Computed values

formula  symmetry  functional  N(E) within ~0.4 eV of EF [states/eV per atom]  spin polarization near EF [%]  largest local spin magnetic moment μ_spin [Bohr magnetons]
IrPt2Cu3 intermetallic  P3m1  DFT (PBE)  0.802  -2.99  0.403